beta-Si3N4 (P63/m), O on N's site, on the 2c site with 3 Si neighbours at a mean 1.73 Å; r²SCAN with HSE06 band edges (remark: this method missed its lab check on levels); zero-phonon line for hole capture in charge state -1 3.87 eV; lattice relaxation energy for hole capture by the -1 charge state 1.07 eV; average phonon energy for hole capture in charge state -1 75 meV; lower limit on the Huang–Rhys factor for hole capture by a center of charge -1 14.2; classical barrier for nonradiative hole capture in charge state -1 1.85 eV; emission bandwidth at room temperature for hole capture by a center of charge -1 0.70 eV
4H-carborundum, Zr<sub>C</sub>, on the 2a site with 4 Si neighbours at a mean 1.89 Å; HSE; zero-phonon line for hole capture in charge state +1 1.64 eV; lattice relaxation energy for hole capture by the +1 charge state 0.35 eV; average phonon energy for hole capture in charge state +1 62 meV; classical barrier for nonradiative hole capture in charge state +1 1.18 eV; PL peak position for radiative hole capture by the +1 charge state 1.29 eV; emission bandwidth at room temperature for hole capture by a center of charge +1 0.38 eV
wurtzite zinc(II) oxide (P6<sub>3</sub>mc), Rh<sub>Zn</sub>; DD-RSH-CAM (remark: a charge may not be stable); ZPL position for electron capture by a center of charge +1 2.06 eV; Franck–Condon relaxation energy on electron trapping by the +1 charge state 0.80 eV; average vibrational quantum for electron capture by a centre of charge +1 70 meV; lower bound to the Huang-Rhys S factor for electron capture at a centre in charge state +1 11.5; classical barrier for nonradiative electron capture in the +1 charge state 0.49 eV; emission peak energy for radiative electron capture in charge state +1 1.26 eV
IGZO (ZnInGaO<sub>4</sub>) (R3m), vanadium-for-In substitution; HSE (remark: this method missed its lab check on levels); zero-phonon line for hole capture in charge state 0 1.92 eV; lattice relaxation energy for hole capture by the 0 charge state 0.97 eV; average phonon energy for hole capture in charge state 0 65 meV; lower limit on the Huang–Rhys factor for hole capture by a center of charge 0 14.9; classical barrier for nonradiative hole capture in charge state 0 0.24 eV; PL peak position for radiative hole capture by the 0 charge state 0.95 eV